Simulation summary

Cd2Hg2Se3Te [Pm], neutral Hg vacancy defect (Vac_{Hg}) (next to 3 Se and 1 Te), 32-atom cell; DFT-PBEsol; computed energy gap between occupied and unoccupied states 0.000 eV
InN [F-43m], (110) surface, 7.0 Å film; DFT-PBEsol; E_surf 1.45 J/m2